Task: estimate the r²SCAN+rVV10 result for a Si atom (in SiH3; bonded to 3 H, and to O of the surface) of the adsorbed product of the step O-H* + SiH3(NiPr2) → O-SiH3* + HNiPr2 on hydroxylated hexagonal La2O3(0001), with 10.0 OH per nm² (coverage 0.83 per nm²) (remark: one of several forms of this termination; the surface is metastable, as it has a lower form; the product may have lower forms).
Answer: shortest Si–H bond 1.49 angstrom, length of the longest silicon–hydrogen bond 1.51 angstrom, interatomic distance of the Si-O bond (adsorbate to substrate) 1.60 angstrom and height above the topmost non-hydrogen atom of the adsorbate-free surface 1.4 angstrom

Q: What does HSE06 give for Si on Ga's site near the interface of Si3N4 on the polar faces of Al0.25Ga0.75N (3.9 Å into the Al0.25Ga0.75N from interface 2, the N face, (000-1), of Al0.25Ga0.75N against Si3N4, at a site bonded to 4 N, Fermi level at the VBM of Al0.25Ga0.75N, against Si and α-Ga) (remark: one site in one model; a hybrid's energy for a metal is a doubtful reference; not checked against measurements)?
A: The E_f (q = +1) is -3.40 eV.

Q: What does transition-state theory on RPBE//r²SCAN+rVV10 give for the ligand transfer F* + SOCl2 → Cl* + SOFCl, which hands Cl to a top Al atom (originally bonded to 5 F) on 5-coordinate surface site on α-AlF3(01-12) (cell area 1.92 nm²) (remark: r2SCAN+rVV10 missed its lab check on barriers; a higher saddle may lie on the way; a lower path may exist; the barrier may be largely the molecule's release from another site)?
A: The log10 of the rate in s⁻¹ at which a free site reacts over the barrier with the gas at 1 Torr, 250 °C is -10.1, the log10 of the rate in s⁻¹ at which a free site reacts over the barrier with the gas at 1 Torr, 350 °C is -8.3, the lg(k/s⁻¹) at 150 °C, reactant already adsorbed is -3.6, the lg(k/s⁻¹) at 250 °C, reactant already adsorbed is -0.4 and the lg(k/s⁻¹) at 350 °C, reactant already adsorbed is 1.8.

Q: What does detailed balance with unit sticking on rev-vdW-DF2 give for CH3NHCH2CH2N(CH3)CH3(ads) on NiAl(100) with Al termination (remark: this method missed its lab check on binding energies)?
A: The log10 of the desorption rate constant in s⁻¹ at 200 °C is -1.3, the log10 of the desorption rate constant in s⁻¹ at 300 °C is 2.4 and the log10 of the desorption rate constant in s⁻¹ at 400 °C is 4.9.

Q: What does RPBE at r²SCAN's lattice give for the complex formed by Cu substituting for Ga and N substituting for As (CuGa–NAs) in zinc-blende GaAs (charge -2, C3v symmetry, local vibrational mode: the 2nd highest of 2)?
A: The harmonic mode frequency ω (64-site supercell, Brillouin zone sampled at one point) is 404 cm⁻¹.

Q: What does PBEsol give for ZrO2:(Ga,V) in the polar Pca2₁ phase, on 9.38% and 9.38% of cation sites respectively (cell and ions relaxed to zero stress, single Zr26Ga3V3O64 SQS cell, single-domain state, 1 along the long axis, 3 along P measured from the fluorite phase) (remark: not checked against measurements)?
A: The elastic stiffness coefficient c44 (Voigt notation) is 65 GPa, the elastic stiffness coefficient c55 (Voigt notation) is 38 GPa and the elastic stiffness coefficient c66 (Voigt notation) is 69 GPa.

Q: What does rev-vdW-DF2 give for the reaction Zr(N(CH3)2)3(Cp)* → Zr(cyclo[CCHCHCHCH])(N(CH3)2)3* + H* on Al-terminated D023-ZrAl3(110) (remark: this method puts whole depositions too far uphill)?
A: The ΔE of reaction with adsorbates at infinite separation is -0.50 eV.

Q: What does LAK on r²SCAN geometries give for a Zn atom (bonded to 5 O at 2.02 to 2.16 Å) in Ga-Zn-O in the amorphous phase (Ga:Zn at. ratio 5:1) (quenched sample no. 8, free of defects) (remark: such values missed their lab check; a learned potential made the glass)?
A: The ⁶⁷Zn quadrupole coupling C_Q (eQV_zz/h) is 11.8 MHz.

Task: estimate the r²SCAN+rVV10 result for Nb_3 cluster on monolayer MoTe2 (energetically best mounded or standing shape) (remark: the heaped form may be barely stable, or a saddle).
Answer: shortest Nb-Nb distance in the cluster 2.29 angstrom, d_min to surface Te 2.74 angstrom, cluster charge by Bader (QTAIM) partitioning 0.93 e, net Hirshfeld spin moment of the cluster 0.0 μ_B and cluster–support adhesion energy, E_adh (gas-phase cluster fixed in the adsorbed geometry as reference, positive for binding) 3.03 eV

Task: estimate the r²SCAN result for substitutional B on Si sites at the MoSi2(110)/TaN(0001) interface (tetragonal MoSi2, N-terminated WC-type TaN) (Si replaced by a solute atom 1.5 Å from the interface, coverage one solute per 0.71 nm², 4 and 9 surface cells matched, relative rotation 0.1°, TaN strained 2.8% and 2.5%) (remark: not checked against measurements; an idealized interface, with no sites tried inside the TaN).
Answer: energy change on moving the solute from a substitutional site in bulk MoSi2 to the segregation site -0.64 eV

Task: estimate the r²SCAN result for an added N atom (bonded to 2 Mo at 1.90 to 2.54 Å and 2 Hf at 2.09 to 2.16 Å; 1.7 Å into the monoclinic HfO2(010) from the electrode's outer plane) at N on O's site (1.7 Å into the monoclinic HfO2(010) from the electrode's outer plane) in a stack of (010)-oriented monoclinic HfO2 between (110)-oriented molybdenum electrodes with an additional 5.6 oxygen atoms per square nanometre (remark: one small model of the interface).
Answer: N Bader charge (ground state) -1.52 e and core-hole-induced increase in on-site electron occupation for bands within about 1 eV of EF -0.02

Task: estimate the r²SCAN+rVV10//rev-vdW-DF2 result for the CH3C + O → CH2C + OH reaction with all species adsorbed on Ir(100) (remark: not checked against measurements).
Answer: ΔE of reaction with adsorbates at infinite separation -0.02 eV

Task: estimate the LAK on r²SCAN geometries result for a Ga atom (bonded to 4 O; 3.23 Å from the defect) at an O vacancy holding one H (charge -1; as H on metal; the missing O was bonded to 2 In and 2 Zn; nearest metals Zn at 1.7 Å, Zn at 1.9 Å, In at 2.4 Å, Zn at 2.5 Å and Ga at 3.2 Å) in amorphous In-Ga-Zn-O (In:Ga:Zn = 3:1:1) (remark: such values missed their lab check; a learned potential made the glass; it may ionize in a larger cell; metals trap two of the electrons, and in HSE06 such forms are almost never as stable as charge +1; includes a lasting rearrangement of the glass).
Answer: NQCC C_Q for Ga-71 16.6 MHz

Q: What does RPBE on rescaled r²SCAN geometries give for the P interstitial (P_{i}) in IrO2 in P42/mnm (stablest site, P surrounded by 3 O atoms, host Ir shifted off lattice sites, P extracted from PH3 with H2 evolved) (remark: not checked against measurements)?
A: The E_sol (no ZPE) is 2.14 eV and the energy of dissolution (r2SCAN ZPVE included) is 2.03 eV.

Task: estimate the HSE06 result for the Mo interstitial (Mo_{i}) in BiSbTe3 in P2/m (atomically ordered alloy, each species in equilibrium with its pure elemental phase) (remark: an unsure finite-size correction; a lower state may be missing; a hybrid suits this metal reservoir poorly; not checked against measurements).
Answer: defect formation energy E^f for a mid-gap Fermi level 1.47 eV, energetically most favorable charge state, Fermi level halfway between VBM and CBM 3 e, formation energy at the VBM for charge state +3 0.52 eV, formation energy at the VBM for charge state +1 1.56 eV and formation energy at the VBM for charge state 0 2.17 eV

Task: estimate the ωB97X-D3(BJ) result for the gas-phase oxidative addition RhH(CO)3 + GeH4 → RhH2(GeH3)(CO)3.
Answer: Hirshfeld charge of Rh in the first reactant 0.07 e, bond distance d(Ge–H) (reactant 2, reacting bond) 1.53 angstrom, Mayer bond order (MBO) of the reactive Ge–H bond in the second reactant 0.96 and Hirshfeld charge of the germanium atom in the second reactant 0.24 e

Task: estimate the r²SCAN result for F at a vacancy trap on the C sublattice of ZrC in Fm-3m (F in 6-fold Zr coordination).
Answer: shortest fluorine-zirconium distance 2.49 angstrom and d(F–V_C) with the vacancy at the nearest ideal C site 0.00 angstrom

Q: What does r²SCAN+rVV10 give for the reaction Si-O + NH3 → Si-NH2 + H-O of one molecule with one Si-O bond in amorphous SiO2 (densified) (transition state of the reaction at one 1.64 Å bond chosen for a low-energy saddle point, where the Si under attack has 4 O neighbours and the leaving O has 2 Si, its other bond lying at 122° to this one) (remark: the glass is a bond-switching model)?
A: The imaginary frequency (rest of the glass fixed) is 481 cm⁻¹, the distance between the attacked Si and the leaving O is 2.37 angstrom, the Si–N distance (attacked atom to the molecule's N) is 1.83 angstrom, the r(N_mol···H_transferred) is 1.16 angstrom and the interatomic distance between the departing O and the migrating H is 1.32 angstrom.

Q: What does r²SCAN give for the Ti interstitial (Ti_{i}) in Pd2Si in P-62m?
A: The Bader charge on Ti is 1.40 e, the local magnetic moment on Ti is 0 μ_B, the relaxation volume is 18.0 Å3, the shortest titanium-palladium distance is 2.46 angstrom and the shortest titanium-silicon distance is 2.58 angstrom.

Q: What does LAK on r²SCAN geometries give for an H atom (neighbours In at 1.80 Å (which has 4 O), In at 2.33 Å (5 O); nearest O at 2.49 and 2.53 Å) at an O vacancy holding one H (charge 0; as H on metal; the missing O was bonded to 1 In and 2 Ga; nearest metals Ga at 1.7 Å, In at 1.9 Å, Ga at 2.3 Å, Ga at 3.3 Å and In at 3.4 Å) in In-Ga-O in the amorphous phase (In:Ga at. ratio 1:5) (remark: not checked against measurements; a learned potential made the glass; this form is never the stable one in HSE06)?
A: The ¹H isotropic hyperfine coupling constant is 264 MHz, the smallest-magnitude eigenvalue of the ¹H hyperfine matrix is 261 MHz, the principal hyperfine parameter Aii of ¹H (second largest in magnitude) is 262 MHz and the largest-magnitude principal value of the ¹H hyperfine tensor is 268 MHz.

Task: estimate the HSE06 on r²SCAN geometries result for a Ga atom (bonded to 4 O; 3.34 Å from the defect) at an O vacancy holding one H (charge -1; as H on metal; the missing O was bonded to 1 In and 3 Zn; nearest metals In at 1.6 Å, Zn at 2.0 Å, Zn at 2.0 Å, Zn at 2.2 Å and Zn at 3.1 Å) in amorphous In-Ga-Zn-O (In:Ga:Zn = 2:1:3) (remark: such values missed their lab check; a learned potential made the glass; it may ionize in a larger cell; metals trap two of the electrons, and in HSE06 such forms are almost never as stable as charge +1).
Answer: NQCC C_Q for Ga-71 12.4 MHz

Q: What does r²SCAN give for ZnO (P63mc) with Bi on 6.25% of the Zn sites (2.6×10²¹ cm⁻³) (periodic array of neutral dopants, at the undoped r2SCAN lattice, no spin-orbit coupling) (remark: not checked against measurements)?
A: The ΔEV on doping (host-core aligned) is 0.051 eV, the unfolded spectral weight of the valence band maximum is 76 %, the proportion of the VBM wavefunction residing on Bi is 0.0 %, the conduction-band shift ΔEc relative to the undoped crystal, aligned at the host cores is 0.650 eV, the conduction-band-edge spectral weight after doping is 59 % and the bismuth character of the conduction band edge is 10 %.

Task: estimate the r²SCAN on r²SCAN+rVV10 geometries result for a vacuum-separated Hf0.5Zr0.5O2 (101) slab containing 4 cation planes and constructed from the non-centrosymmetric orthorhombic structure (space group Pca2_1) (P along c, Hf and Zr ordered on alternate planes, F⁻ adsorption on the positive side and F-for-O substitution on the negative side, 1 of each per 37 Å²) (remark: not checked against measurements; the bare film is only metastable).
Answer: per-pair energy of placing charges on the bare film's surfaces by reaction with HF and elimination of H2O (negative means energetically favourable) -3.722 eV

Task: estimate the HSE06 result for the complex formed by Al substituting for Ga and Mn substituting for Ga (AlGa–MnGa) in wurtzite GaN (charge 0, spin 2, about Cs symmetry, nucleus: Mn with 4 N at 1.95 to 2.02 Å, part of the defect and with the most spin) (remark: not checked against measurements).
Answer: CQ(⁵⁵Mn) -49.9 MHz and asymmetry of the EFG tensor 0.84

Q: What does r²SCAN+rVV10 on rev-vdW-DF2 geometries give for an ordered monolayer of the sulfonic acid C12H26O3S (R-SO3H → RSO3* + H*, R = dodecyl, H* on a surface anion) on bare (001) surface of the monoclinic polymorph of ZrO2 (Γ = 3.73 molecules nm⁻², 1/cell) (remark: not checked against measurements; the surface may rebuild to a lower form)?
A: The grafting energy per molecule from the vapour onto the ungrafted surface (favourable when negative) is -3.99 eV.

Q: What does r²SCAN ΔSCF give for the metal atom (of those within 4 Å) whose 1s level changes most at interstitial H (charge +1) in In-Zn-O in the amorphous phase (In:Zn at. ratio 2:1) (remark: not checked against measurements; a learned potential made the glass; some sites include a lasting rearrangement of the glass)?
A: The 1σ scatter in ΔEB(In 3d) over 18 sites where the atom is In is 0.21 eV.

Task: estimate the r²SCAN+rVV10 result for Si_Sn point defect in unsupported puckered 2D SnSe (remark: a lower bound, as the guest's own compounds aren't counted; not checked against measurements).
Answer: formation energy in charge state 0, Sn-rich conditions, with Si in equilibrium with diamond-structure Si 1.06 eV and formation energy in charge state 0, Se-rich conditions, with Si in equilibrium with diamond-structure Si 0.41 eV

Q: What does HSE06 give for an O vacancy near the interface of amorphous SiO2 on β-Ga2O3(-201) (1.0 Å into the β-Ga2O3 from interface 1, at a site bonded to 3 Ga) (remark: one site in one model; this method missed its lab check)?
A: The effective correlation energy U for defect charge q = +1 is -0.37 eV.

Q: What does r²SCAN+rVV10 give for rock-salt CaO with 2 Be for Ca in 16 formula units (one quasi-random cell, stress-free) (remark: not checked against measurements)?
A: The E − [0.875 E(rs-CaO) + 0.125 E(wz-BeO)] is 217.5 meV per formula unit.

Task: estimate the optB88-vdW//rev-vdW-DF2 result for the surface reaction SiH3I_ads → SiH2I_ads + H_ads on CoSi2(110), Co/Si termination (remark: not checked against measurements).
Answer: ΔE of reaction with adsorbates at infinite separation -0.12 eV

Q: What does ωB97X-D3(BJ) give for the gas-phase OA reaction Ir(hfac)(CO) + CH3OH ⟶ IrH(CH3O)(hfac)(CO) (hfac: hexafluoroacetylacetonate)?
A: The r(O···H) in the product (cleaved bond) is 2.84 angstrom, the Mayer bond order of the broken O-H bond in the product is 0.04, the product Ir-O bond length (bond formed by the reaction) is 1.92 angstrom, the Mayer bond order of the new Ir-O bond in the product is 0.89, the product Ir-H bond length (bond formed by the reaction) is 1.53 angstrom and the Mayer bond order of the new Ir-H bond in the product is 0.95.

Task: estimate the HISS + transition-state theory with a kT/h prefactor result for DB_N (back bonds to two Si) near the Si(110)/SiO2 interface (nitrided SiO2) (0.3 Å into the amorphous SiO2 from interface 2, total charge 0, reaction: N-H → bare N + H on a nearby anion) (remark: one path at one site in one model; not checked against measurements).
Answer: log10 kf (kf in s⁻¹, ZPE-corrected) at 125 °C -17.4 and log10 kf (kf in s⁻¹, ZPE-corrected) at 400 °C -4.8